First-principles data

Calculations on CsRbCd<sub>2</sub>P<sub>2</sub> (space group P4mm) ((001) in-plane biaxial strain of -0.8%) with PBEsol0+SOC yield a calculated bandgap of 1.84 eV.

With HSE06, we obtain for AgPO<sub>3</sub> (space group C2/m) (cell parameters taken from AgAsO<sub>3</sub>) a calculated bandgap of 2.23 eV.

Calculations on Hf<sub>4</sub>ZrS<sub>6</sub>Se<sub>4</sub> (space group P3m1) with HSEsol yield a calculated bandgap of 1.20 eV.

With PBEsol, we obtain for V4CoZn (space group P4/mmm) a calculated bandgap of 0.00 eV.

With r2SCAN, we obtain for Au<sub>2</sub>S (space group Pn-3m) a calculated bandgap of 2.44 eV.

With PBEsol+D3(BJ), we obtain for AsSI (space group P3m1) a calculated bandgap of 1.42 eV.

Calculations on ScAgSn (space group Amm2) with HSE06 yield a calculated bandgap of 0.00 eV.

Calculations on Al<sub>2</sub>S<sub>3</sub> (space group Cc) with AM05 yield a calculated bandgap of 2.94 eV. When Al2S3 (α, P61) is measured, the band gap is 4.1 eV (300 K).

Calculations on Cd<sub>2</sub>HgTe<sub>3</sub> (space group P-4m2) with r2SCAN+SOC yield a calculated bandgap of 0.29 eV.

Calculations on Cu<sub>2</sub>Au<sub>2</sub>Ag (space group C2/c) (ε<sub>biax</sub> = +1.5% in the (001) plane, all other strains zero) with HSE03 yield a calculated bandgap of 0.00 eV.

Calculations on HgZn<sub>4</sub>Se<sub>2</sub>Te<sub>3</sub> (space group R3m) (+2.4% uniaxial strain parallel to [11-20]) with r2SCAN+D4 yield a calculated bandgap of 0.19 eV.

Calculations on Al<sub>4</sub>SiGe<sub>3</sub>P<sub>4</sub> (space group Cm) with r2SCAN yield a calculated bandgap of 0.94 eV.